Computed values

## baddeleyite-type HfO₂, Hf self-interstitial, charge +3, spin 1/2, about C1 symmetry, nucleus: Hf with 7 O at 2.02 to 2.38 Å and 1 Hf at 2.56 Å, part of the defect and with the most spin
r2SCAN on HSE06 geometries results
remark: hardly checked against measurements for such a metal; the orbital term is left out, and may be large; the isotropic part lacks core polarization
Hf-177 isotropic HFCC: -4.67 MHz
dipolar ¹⁷⁷Hf hyperfine coupling constant T (A∥ = a_iso + 2T): 13.7 MHz